First-principles data

Crystal, Space group, Method, D_calc [g/cm³], Energy relative to competing phases [meV/atom], Atomization energy per atom [eV/atom], Density of states at the Fermi energy [per eV per atom]
Cu3Tl2Sn, P6/mmm, r²SCAN, 10.00, 192, 2.99, 0.37